amorphous HfO2 with 6.7 OH per nm², reaction O-[C6H12BO2]* + HfCl4 → O-HfCl3* + [C6H12BO2]Cl at a full inhibitor layer of pinacolborane (bound by HBpin + H* → BC6H12O2* + H2; 3.3 per nm²), 1.19 nm² cell
functional: r2SCAN+rVV10
remark: not checked against measurements; a surface atom is drawn up, over an unknown barrier; includes a rearrangement of the surface; one patch of a glass that a learned potential made; other bonds change too
reaction energy (from the separated reactants to the adsorbed products): 0.07 eV
reaction energy (from the separated reactants to the separated products): 0.01 eV

amorphous SiO2 film surface with an areal OH density of 4.1/nm², reaction [C8H17O3P]H* + MoCl5 → [C8H17O3P]MoCl4* + HCl at a full inhibitor layer of octylphosphonic acid (bound by OctPO3H2 + OH* → PC8H18O3* + H2O; 4.1 per nm²), less one molecule per cell,, simulation cell cross-section 1.45 nm²
functional: r2SCAN+rVV10
remark: not checked against measurements; a chelated product may be lower; one patch of a glass that a learned potential made; the reference layer relaxed to a lower form; the slab has a lower form
reaction energy (from the separated reactants to the separated products): 0.94 eV

TiN(100) (clean surface), reaction [C6H12S]H* + RuO4 → [C6H12S]ORuO2(OH)* at a full inhibitor layer of hexanethiol (bound by HexSH → C6H13S* + ½ H2; 5.6 per nm²), simulation cell cross-section 1.78 nm²
functional: r2SCAN+rVV10
remark: not checked against measurements
reaction energy (from the separated reactants to the adsorbed products): -1.38 eV